Computed values

Sc2VAsO8 (Amm2), +2.25% biaxial strain in the (001) plane | RS-DDH | absorption edge at α = 10 μm⁻¹: 6.133 eV | reflectivity at 589 nm: 9.406 % | refractive index at a wavelength of 589 nm: 1.885 | extinction coefficient at 589 nm: 0.000 | refractive index at a wavelength of 193 nm: 2.678 | extinction coefficient at 193 nm: 0.493